Simulation summary

PBE0@PBE predicts that Al2B2N2AsP (P3m1, No. 156) (superlattice, 3/3 stacking) has a theoretical E_gap of 1.68 eV.
PBE predicts that SnMoNi6 (P2_1/m, No. 11) (superlattice, 2/2 stacking) has a theoretical E_gap of 0.00 eV.
TPSS predicts that NaTi2O3 (P-3m1, No. 164) has a theoretical E_gap of 0.00 eV.
MS2 gives Li2TaNbO6 (R3) a theoretical E_gap of 3.81 eV.
WC predicts that Ti4Ag2LiCu (P4mm, No. 99) (superlattice, 1/1 stacking) has a theoretical E_gap of 0.00 eV.
HSE06 gives a sheet of ScSbSe2Te (two layers, parallel, Te over Se) (remark: doubtful: the gap is so narrow that the bands may be crossed or inverted) a theoretical E_gap of 0.06 eV.
PBE gives a freestanding sheet of WSeTe (2L, θ = 180°, Se-over-hollow registry) a theoretical E_gap of 0.87 eV.
LAK predicts that BaSrZr2O6 (P4/mmm, No. 123) has a theoretical E_gap of 3.99 eV.
r²SCAN+rVV10 predicts that MoSTe (R3m, No. 160) has a theoretical E_gap of 0.60 eV.
LDA predicts that a freestanding sheet of ZrS2 (zirconium disulfide) has a theoretical E_gap of 0.96 eV.
LDA (VWN) gives a freestanding sheet of Bi2SSe2 (bilayer, 0° twist, Se atop Bi) a theoretical E_gap of 0.54 eV.
HSE06 predicts that SiO2 (Fd-3m) has a theoretical E_gap of 7.06 eV. In the lab, SiO2 (phase not stated) shows a band gap of 9.0 eV (300 K).